formula	case	functional	remark	result
gaseous SbCl2(NHtBu)	name: (tert-butylamido)dichloroantimony	PBE0-D3(BJ)//ωB97X-D3(BJ)	not checked against measurements	ionization energy without geometry relaxation 8.87 eV; EA_adiab 1.48 eV; VDE of the anion 2.79 eV
gaseous Y(NHMe)3	name: tris(methylamido)yttrium	r2SCAN-D4//ωB97X-D3(BJ)	not checked against measurements	ionization energy without geometry relaxation 6.91 eV; adiabatic ionization energy (AIE) 6.98 eV; EA_adiab 0.36 eV; VDE of the anion 0.61 eV
gaseous GaMe3(py)	name: trimethyl(pyridine)gallium	r2SCAN-D4//ωB97X-D3(BJ)	not checked against measurements	ionization energy without geometry relaxation 8.11 eV; adiabatic ionization energy (AIE) 7.21 eV; vertical EA 0.21 eV; EA_adiab 0.68 eV; VDE of the anion 0.87 eV
gaseous BMe2(NC4H8)	name: dimethyl(pyrrolidino)borane	ωB97M-V//ωB97X-D3(BJ)	-	ionization energy without geometry relaxation 8.65 eV